GeH3BCl5NSi (space group P21/m) / DFT-LDA / mean electron mass 2.24 m_e
Al$_{2}$AuAgO$_{4}$ (space group P$\bar{6}$m2, No. 187) / DFT (PBEsol) / mean electron mass 0.53 m_e
C$_{2}$H$_{5}$N$_{3}$O$_{3}$ (space group Cc, No. 9), at 1 GPa / HISS / mean electron mass 1.91 m_e
Sr2ZrPbO6 (space group R3) / HSE06 hybrid DFT / mean electron mass 0.48 m_e
Rb2NaSbO4 (space group I-4) / r2SCAN meta-GGA / mean electron mass 0.46 m_e
8H-zinc sulfide, ε$_{biax}$ = +1.2% in the (11$\bar{2}$0) plane / r2SCAN meta-GGA / mean electron mass 0.19 m_e; vs experimental value: unstrained ZnS (phase not stated): electron mass 0.28 m_e (at Γ)
ZrTi3O8 (space group Pm), -1.2% uniaxial strain along [010] / r2SCAN+rVV10 / mean electron mass 4.62 m_e
Cd$_{4}$PbS$_{3}$Se$_{2}$ (space group C2/m, No. 12) / r2SCAN meta-GGA / mean electron mass 0.27 m_e